DFT results

Task: estimate the GGA-PBEsol result for NbW3C4 [Pm-3m] (remark: doubtful: the cell and its end members may not have kept one structure).
Answer: formation energy referenced to the Fm-3m phases of NbC and WC -22.73 meV per atom

Task: estimate the GGA-PBEsol result for NbW7C8 [Fm-3m] (remark: doubtful: the cell and its end members may not have kept one structure).
Answer: formation energy referenced to the Fm-3m phases of NbC and WC -11.21 meV per atom